Simulation summary

Task: estimate the r2SCAN+rVV10 result for InNb3Te3 (P21/m).
Answer: density of states at the Fermi level with spin-orbit coupling 0.42 per eV per atom

Task: estimate the r2SCAN result for tetragonal Ba$_{2}$Pd$_{4}$ZnGa$_{3}$ (P-4m2, no. 115).
Answer: elastic tensor component C$_{11}$ 110 GPa, elastic tensor component C$_{12}$ 48.9 GPa, elastic tensor component C$_{13}$ 65.9 GPa, elastic tensor component C$_{33}$ 95.6 GPa, elastic tensor component C$_{44}$ 26.5 GPa and elastic tensor component C$_{66}$ 9.0 GPa

Task: estimate the r2SCAN+rVV10 result for orthorhombic Fr$_{2}$LiBr$_{3}$ (Cmcm, no. 63).
Answer: E$_{hull}$ 10 meV per atom, crystal density 5.19 g cm⁻³ and formation energy per atom including spin-orbit coupling -1.897 eV per atom

Task: estimate the r2SCAN+rVV10 result for rhombohedral Na$_{3}$Ce$_{3}$GeS$_{8}$ (R-3m, no. 166).
Answer: minimum Ge–S interatomic distance 2.69 Å, minimum Ce–S interatomic distance 2.75 Å and minimum Na–S interatomic distance 2.87 Å

Q: What does r2SCAN give for tetragonal VCr$_{5}$Ge$_{2}$ (P-4m2, no. 115)?
A: The number of electrons in occupied 3d states per V atom is 4.0, the E$_{F}$-referenced center of mass of the occupied V 3d partial DOS is -2.25 eV, the number of electrons in occupied 3d states per Cr atom is 5.3, the E$_{F}$-referenced center of mass of the occupied Cr 3d partial DOS is -2.25 eV, the number of electrons in occupied 4s states per Ge atom is 1.2 and the E$_{F}$-referenced center of mass of the occupied Ge 4s partial DOS is -10.36 eV.

Task: estimate the r2SCAN result for orthorhombic Y$_{6}$Ag$_{5}$ (Immm, no. 71).
Answer: Y 4d projected DOS at the Fermi level (states/eV per Y atom) 0.96 and Ag 4d projected DOS at the Fermi level (states/eV per Ag atom) 0.066

Task: estimate the r2SCAN+U+rVV10 result for cubic Rb$_{2}$NaMoCl$_{6}$ (Fm-3m, no. 225).
Answer: total magnetic moment per atom 0.00 μB/atom

Q: What does r2SCAN+rVV10 give for orthorhombic BaAu$_{2}$SnSe$_{4}$ (C222$_{1}$, no. 20)?
A: The electron effective mass m$_{n}$* (density of states) is 0.55 mₑ, the effective DOS N$_{c}$ (T = 300 K) is 1e+19 cm^-3, the CB1–CB2 separation is 0.42 eV, the effective mass of a hole (m*$_{h}$) is 0.46 mₑ, the m$_{h}$* (DOS) is 0.48 mₑ and the effective density of states in the valence band at 300 K is 8.4e+18 cm^-3.

Q: What does r2SCAN+rVV10 give for Rb4Br3F (P2/c)?
A: The minimum Rb–F interatomic distance is 2.95 Å and the minimum Rb–Br interatomic distance is 3.25 Å.

Q: What does r2SCAN with spin–orbit coupling give for triclinic C$_{28}$H$_{24}$O$_{4}$S$_{4}$ (P-1, no. 2)?
A: The valence-band spin splitting Δ$_{v}$ is 0.00 meV, the valence-band spin-splitting strength α$_{v}$ is 0.00 eV Å, the conduction band spin-splitting energy is 0.00 meV and the CB spin-splitting coefficient α is 0.00 eV Å.

Task: estimate the r2SCAN result for monoclinic CoPd$_{2}$Sn$_{6}$ (P2$_{1}$/c, no. 14).
Answer: Co 3d projected DOS at the Fermi level (states/eV per Co atom) 0.93, Pd 4d projected DOS at the Fermi level (states/eV per Pd atom) 0.20, Sn 5s projected DOS at the Fermi level (states/eV per Sn atom) 0.089 and Sn 5p projected DOS at the Fermi level (states/eV per Sn atom) 0.31

Q: What does r2SCAN with spin–orbit coupling give for β-TeO$_{2}$ (Pbca, no. 61)?
A: The valence-band spin splitting Δ$_{v}$ is 0.00 meV, the valence-band spin-splitting strength α$_{v}$ is 0.00 eV Å, the conduction band spin-splitting energy is 0.00 meV and the CB spin-splitting coefficient α is 0.00 eV Å.